Calculated properties

compound & space group & system & functional & remark & distance from the Pb atom to its nearest neighbour, N (charge +1) [Å] & displacement of the Pb atom from the lattice site (charge +1) [Å] \\
\hline
Si2CN4 & Aea2 & Pb on Si's site & r2SCAN & this charge state isn't settled & 2.07 & 0.55 \\